DFT results

C4H12Br6O4Ta2 [P-1], -4.5% biaxial strain in the (001) plane by HSE06+D3 => longest distance from Ta to its first shell of neighbours 1.813 Å, strain normal to the (001) plane 2.250 %
LaTaN₂O [No. 69], biaxially strained by +1.5% in the (001) plane by HSE06 hybrid DFT => longest distance from Ta to its first shell of neighbours 2.083 Å, strain normal to the (001) plane -0.817 %